trigonal KHf2N3 (P-3m1) by GW (G0W0 from PBE) → computed minimum direct band gap 3.348 eV
tetragonal CsMg4P3 (P4/mmm) by DFT (PBEsol) → calculated density 2.726 g cm⁻³, nearest-neighbor distance averaged over all atoms 2.711 angstrom, lattice parameter a 4.352 angstrom, unit-cell parameter c 10.39 angstrom, mean distance between the magnesium site and the 9 closest atoms 2.892 angstrom